Simulation summary

crystal  space group  method  result
Nb3Ru  Fm-3m, cubic  hybrid DFT (HSE06)  calculated VBM–CBM gap 0.00 eV
TaPd6Al  P4/mmm, tetragonal  DFT (LDA)  calculated VBM–CBM gap 0.00 eV
Zr2C  P-3m1, trigonal  DFT-PBEsol  frequency of the lowest Γ-point optical mode (negative values denote imaginary frequencies) 175.4 cm⁻¹
Hf3ZrCN3  Immm  DFT-PBEsol  N(E) within ~0.2 eV of EF 0.263 states/eV per atom; isotropic shear modulus μ (Hill approximation) 179.6 GPa; VRH-averaged elastic modulus E 441.4 GPa; isotropic Poisson ratio (VRH) 0.229; longitudinal sound velocity vl (polycrystalline) 6.510 km s⁻¹; polycrystalline transverse sound velocity 3.860 km s⁻¹